When V_O + N near the interface of a-SiO2 on a-InGaZnO4 (0.7 Å into the amorphous InGaZnO4 from interface 2) is calculated with DFT (r2SCAN) (remark: one site in one model; a metastable level in HSE06; the glass itself may hold the carrier; the same calculation in HSE06 missed its lab check), the trap energy ET − EV for the +1/0 transition, with respect to the a-InGaZnO4 valence band is 0.94 eV and the trap energy ET − EV for the 0/-1 transition, with respect to the a-InGaZnO4 valence band is 1.04 eV.